Crystal, Symmetry, Case, Method, Remark, Result
HfCo5NiGe6, Cmm2, at 5 GPa, DFT (r2SCAN), "doubtful: the cells may be in different spin or electronic states, so their differences needn't come from the stated change", relative volume variation -3.447 %
Zn2SeTe, P3m1, +1.5% biaxial strain in the (11-20) plane, revPBE, doubtful: it includes the strain energy of another functional's geometry, strain energy -1.215 meV/atom
TaNiAl2, I-4m2, +1% uniaxial strain along [110], DFT (PBE), -, density of states N(E) averaged over approximately E_F ± 0.2 eV 0.783 states/eV per atom; mean Fermi speed 3.163 10⁵ m/s; strain energy 1.058 meV/atom; σ_uniaxial (tensile > 0) 2.247 GPa
barium monoferrite (BaFe2S4), I4/m, +2.4% biaxial strain in the (001) plane, AM05, -, directionally averaged hole effective mass (harmonic mean) 2.105 m_0; largest on-site spin moment 2.710 Bohr magnetons